Simulation summary

## Ga2La3 in I4/mmm, ε_biax = -1.5% in the (001) plane
r²SCAN results
N(E) within ~0.2 eV of EF: 1.055 states/eV per atom
elastic strain energy: 1.786 meV atom⁻¹
average of the two in-plane principal stresses (tension taken as positive): -0.685 GPa